molybdenum (space group Im-3m), H_i–H_i defect pair, pair at 3.69 Å in a cell of 108 lattice sites, no bridging host atoms, 4 Mo in the first shell of each H
functional: r2SCAN
remark: not checked against measurements
E_bind (> 0 attractive, < 0 repulsive): -0.005 eV

bare AlN(10-10), ordered monolayer of the amine C4H11N (R-NH2 → RNH2*, R = butyl), 2.59 molecules per nm², 2 per cell
functional: rev-vdW-DF2
remark: this kind of calculation missed its lab check; such tilts were far too large; protons moved, so the layer isn't quite the equation's product
mean polar angle of the tail axes w.r.t. the surface normal: 85.5 deg

bare (0001) β-Si3N4, surface Si atom (bonded to 3 N, and to O of the adsorbate; 0.2 Å below the adsorbate-free surface's top heavy atom) beside reacted AlMe2(OiPr) (split into Al (on N), 2 × CH3 (on Si) and C3H7O (on Si)), surface coverage 0.67 nm⁻²
functional: HSE06 ΔSCF on r²SCAN+rVV10 geometries
remark: its lab check passed, but had no case like this; the surface is metastable, as it has a lower form; other products may be lower
BE(Si 2p3/2) relative to E_vac of the surface prior to adsorption (single-line experimental calibration): 107.58 eV
Si 2p3/2 core-level shift with respect to the substrate line: 0.77 eV

a-GaZnO (Ga:Zn = 5:1), O atom (of those within 4 Å) whose 1s level changes most at an O vacancy (charge +2)
functional: r²SCAN with half a core hole
remark: such values missed their lab check; a learned potential made the glass; some sites include a lasting rearrangement of the glass
1σ scatter of the O K-edge XAS center-of-gravity shift over 35 sites: 0.33 eV
mean O K-edge XAS centroid shift for the 6 sites bonded to 2 Ga and 1 Zn, relative to the same atom in the defect-free structure: -0.02 eV
mean change in the first moment of the O K-edge absorption spectrum of each atom on introducing the defect, over the 20 O atoms bonded to 3 Ga: -0.19 eV
mean O K-edge XAS centroid shift for the 5 sites bonded to 3 Ga and 1 Zn, relative to the same atom in the defect-free structure: -0.06 eV

aqueous-phase oxidation of GeH(SiH3)F-SiH3 (a cluster representing SiGe) at the Ge-Si bond by the HO2⁻ ion, reactants plus 3 explicit H2O, etchant conc. 1 M, multistep oxidative route
functional: r²SCAN-D4/SMD//B3LYP-D4
remark: this method missed its lab check; no saddle was found, so a constrained structure stands in for it
Gibbs energy of the first transition state relative to the separated reactants (25 °C): 22.2 kJ/mol

cubic yttrium oxide, substitutional copper impurity at the yttrium site (Cu_Y), Y site in a shell of 6 O, mean radius 2.28 Å, charge states -1 and -2 with net moments of 1 μB and 0 μB respectively
functional: HISS + one-dimensional multiphonon theory with HSE06 coupling
remark: it has rearranged away from the named sites; depends on where the coupling is taken; such values missed their lab check badly, and real capture can be far faster
direct non-radiative multiphonon capture cross-section for electrons at room temperature, defect initially in charge state -1: 3.4e-17 cm²

gas-phase protolysis Sc(Me-amd)Cp2 + HCl → ScCp2Cl + HMe-amd, HMe-amd: N,N'-dimethylacetamidine, Me-amd: N,N'-dimethylacetamidinate
functional: PBE0-D3(BJ)//ωB97X-D3(BJ)
remark: the same calculation in ωB97M-V missed its lab check on transition metals' reaction enthalpies
H(products) − H(reactants) at 298 K: -20.8 kJ mol⁻¹

GaP:Be (F-43m, N_Be = 7.7×10²⁰ cm⁻³, 3.12% of Ga sites), neutral dopants arranged periodically, fixed undoped r2SCAN cell, without spin-orbit interaction
functional: HSE06 on r²SCAN geometries
remark: not checked against measurements
height of the valence-band maximum (VBM) above the Fermi energy: 0.220 eV
depth of the Fermi level below the CBM: 2.459 eV

baddeleyite-type hafnium oxide, zirconium–calcium complex (Zr_Hf–Ca_Hf), charge -2, atom: Ca with 7 O at 2.20 to 2.40 Å, part of the defect
functional: r²SCAN ΔSCF
remark: such values missed their lab check, which had only other elements
ΔEB(Ca 2p) relative to Ca_Hf (q = -2): 0.03 eV
initial-state component of the Ca 2p XPS chemical shift, referenced to calcium substituting for hafnium in the -2 charge state: 0.04 eV
final-state contribution to the Ca 2p core-level shift relative to Ca on the Hf site in charge state -2: -0.01 eV

amorphous In-Ga-Zn oxide (In:Ga:Zn = 2:1:3), In atom (with a share of the trapped electrons; neighbours O at 2.12, 2.18 and 2.23 Å; nearest metal In at 3.05 Å; 3.04 Å from the defect) at an O vacancy holding one H (charge -1; as H on metal; the missing O was bonded to 2 In and 2 Zn; nearest metals Zn at 1.8 Å, Zn at 1.9 Å, In at 2.4 Å, In at 3.1 Å and Zn at 3.5 Å)
functional: LAK ΔSCF on r²SCAN geometries
remark: not checked against measurements; a learned potential made the glass; the structure isn't a minimum in HSE06; it may ionize in a larger cell; metals trap two of the electrons, and in HSE06 such forms are almost never as stable as charge +1; without the cell's charged background, about 0.2 eV higher per unit of positive charge
core-electron binding energy shift ΔCEBE of In 3d from the In mean in the defect-free film: -0.44 eV

adsorbate-free Ru(0001), surface Ru atom (bonded to 9 Ru, and to Ru of the adsorbate; level with the adsorbate-free surface's top heavy atom; one of 3 alike) beside intact adsorbed (benzene)(1,3-cyclohexadiene)ruthenium, surface coverage 0.99 nm⁻²
functional: RPBE ΔSCF on r²SCAN+rVV10 geometries
remark: its lab check passed, but had no case like this; partly dissociated, with a bond stretched by over 18%
EB(Ru 3d5/2) (EF = 0, calibrated to one experimental line): 279.76 eV
Ru 3d5/2 core-level shift with respect to the substrate line: -0.23 eV

vapor-phase conversion of Ti(CH3)2Cl2 and Al(CH3)3 into Ti(CH3)3Cl and Al(CH3)2Cl by exchange of ligands
functional: ωB97X-D3(BJ)
reaction entropy ΔSr (298 K, 1 bar): 17.8 J/(mol K)
ZPE contribution to the enthalpy of reaction: -3.2 kJ mol⁻¹

amorphous 1:1:4 indium-gallium-zinc oxide, 12 Ga atoms, defect-free, melt-quenched sample 5
functional: r2SCAN
remark: not checked against measurements; a learned potential made the glass
one-sigma scatter of initial-state 1s BE shifts among Ga atoms: 0.18 eV
most negative Ga 1s core-level binding-energy shift from the average (initial-state approximation): -0.32 eV
highest Ga 1s binding energy shift from the atoms' average in the initial-state approximation: 0.27 eV

gas-phase dissociative electron attachment e⁻ + WCl5(NMe3) → WCl4(NMe3)⁻ + Cl
functional: ωB97M-V//ωB97X-D3(BJ)
remark: not checked against measurements; far from the other functionals
reaction threshold energy from thermochemistry at 0 K: 0.35 eV

the gas-phase abstraction Ir(EtCp)(CO)2 + NH2 → Ir(cyclo[C(CH2CH2)CHCHCHCH])(CO)2 + NH3
functional: transition-state theory with Eckart tunneling on ωB97M-V//ωB97X-D3(BJ)
remark: not checked against measurements
log10 of the bimolecular rate constant in cm³/(molecule·s) at 100 °C (high-pressure limit): -17.4
log10 of the bimolecular rate constant in cm³/(molecule·s) at 200 °C (high-pressure limit): -16.8
log10 of the bimolecular rate constant in cm³/(molecule·s) at 300 °C (high-pressure limit): -16.3
log10 of the bimolecular rate constant in cm³/(molecule·s) at 400 °C (high-pressure limit): -15.9

aqueous cleavage of the Sn-O bond of Sn(OH)3-OIn(OH)2(H2O) (a cluster model of an oxide of In, Ga, Zn or Sn, such as IGZO or ITO) by H2O2 (keeping its O-O bond), 3 additional explicit H₂O, etchant at 1 mol L⁻¹, path starting with binding of the new group at the metal center
functional: PBE0-D3(BJ)/SMD//B3LYP-D4
remark: this method missed its lab check; the metal has fewer neighbors than in many solids, so may react far more easily than its film; the metal may hold too few waters; ωB97M-V's barriers on metals are below measured ones; forms with a further bridge, which can be much lower, were left out
effective activation Gibbs energy at 25 °C (maximum rise above the lowest preceding minimum, reactants included): 40.9 kJ mol⁻¹
base-10 logarithm of the per-bond Eyring rate in s⁻¹ at 25 °C and an etchant concentration of 1 mol L⁻¹: 5.6

SiO2(101) surface (α-cristobalite) bearing 4.9 OH/nm² as single silanols, reaction O-Ni(acac)* + H2O + H2O → O-Ni(OH)* + Hacac + H2O (co-reactant's ligand exchange; following O-H* + Ni(acac)2 → O-Ni(acac)* + Hacac; the grafted Ni is bonded to one O and one OH of the surface), 1.63 nm² simulation cell
functional: ωB97M-V//r²SCAN+rVV10
remark: not checked against measurements
ΔE_coads, both molecules before reaction, negative means bound: -1.61 eV
ΔE_rxn from the separated reactants to the separated products: 1.26 eV
energy of the adsorbed products relative to the separated reactants, before desorption: -0.69 eV
ΔE_des for release of both gas-phase products: 1.95 eV

gallium nitride, silver interstitial (Ag_i), charge +2, spin 1/2, about Cs symmetry, nucleus: Ga with 4 N at 1.90 to 2.01 Å and 1 Ag at 2.57 Å, 2.01 Å from the atom with the most spin, mean of 2 alike
functional: r²SCAN on HSE06 geometries
remark: the isotropic part lacks core polarization; in a test radical the isotropic part was over 25% off the all-electron value
isotropic hyperfine parameter a(⁶⁹Ga): -71.7 MHz
Ga-69 dipolar hyperfine constant A_dip (A∥ = A_iso + 2A_dip): -1.74 MHz

a single Fe adatom on Pt(111)
functional: r²SCAN+rVV10
shortest adatom–Pt bond length at the global-minimum site: 2.39 Å
vertical distance above the outermost atom of the clean surface, at the minimum-energy site: 1.74 Å
Bader charge in the ground-state adsorption site: 0.82 e
size of the adatom's Hirshfeld spin moment at its lowest-energy binding site: 3.66 μB
energy in the hcp hollow less that in the fcc hollow: 0.033 eV

amorphous InGaZnO4 capped with amorphous SiO2, Ga atom (bonded to 4 O at 1.78 to 1.93 Å; 4.3 Å from the defect's centre; 1.1 Å into the amorphous InGaZnO4 from the interface) at C on O's site with added H (charge +5; 5.2 Å into the amorphous InGaZnO4 from the interface) in a stack
functional: PBEsol ΔSCF on HSE06 geometries
remark: atoms' shifts narrowly missed their lab check; one small model of the interface; includes a wider rearrangement of the stack; an unsure alignment; atoms move off their sites
Ga 2p BE shift vs. the same atom without the defect: 0.58 eV
ΔEB^initial(Ga 2p) vs. the same atom without the defect: 0.46 eV
final-state contribution to the Ga 2p core-level shift relative to the same atom without the defect: 0.12 eV

bare amorphous Al2O3, surface Al atom (bonded to 3 O, and to C of the adsorbate; 0.1 Å below the adsorbate-free surface's top heavy atom) beside intact adsorbed AlMe3, coverage 0.90 per nm²
functional: HSE06 ΔSCF on r²SCAN+rVV10 geometries
remark: its lab check passed, but had no case like this; one small patch, and a learned potential made the glass; at best metastable, as a reacted form is lower
Al 2p3/2 core-level shift with respect to the substrate line: -0.49 eV

a-InGaO (In:Ga = 1:2), O atom (bonded to 3 Ga; 3.34 Å from the defect) at an O vacancy (charge +2; the missing O was bonded to 3 Ga; nearest metals Ga at 1.9 Å, Ga at 2.2 Å, Ga at 2.6 Å, In at 2.8 Å and Ga at 3.1 Å)
functional: HSE06 on r²SCAN geometries
remark: such values missed their lab check; a learned potential made the glass; includes a lasting rearrangement of the glass
electric quadrupole coupling constant C_Q of the O-17 nucleus: 5.45 MHz

reaction Ti(N(CH3)2)2Cl2* + H* → Ti(N(CH3)2)2Cl* + HCl* on Si-terminated C54-TiSi2(111) precovered with 13.9 H per nm², periodic surface cell of 1.36 square nanometres
functional: RPBE//rev-vdW-DF2
remark: the barrier may be too high, as the path starts above the reactants' lowest state; the surface itself rearranges; the layer rearranges into a higher form than its reference, and a lower one may exist; may include a further rebuilding of the surface; it binds differently on the clean surface
TS energy shift, covered minus clean surface, gas-referenced: 1.10 eV

(In, Y) co-doped layered hexagonal AlN with 12.5% In and 12.5% Y on the cation sites, layers held flat, fully relaxed, single Al36In6Y6N48 SQS
functional: PBEsol
remark: not checked against measurements
relative energy with respect to the wurtzite phase: 215.8 meV per formula unit